First-principles data

| Crystal | Space group | Case | Method | Result |
|---|---|---|---|---|
| PtCoO$_2$ | R$\bar{3}$m | Al$_{Pt}$, 1 out of 7 | r2SCAN+SOC | ΔE$_{sub}$ -2.83 eV |
| WRu$_5$ | P$\bar{6}$2m | - | GGA-PBEsol | density of states N(E) averaged over approximately E$_F$ ± 0.2 eV 0.762 states/eV per atom; G$_{Hill}$ 205.3 GPa; VRH Young's modulus 513.5 GPa; single-crystal elastic constant C11 604.9 GPa; single-crystal elastic constant C12 214.8 GPa; single-crystal elastic constant C13 190.3 GPa |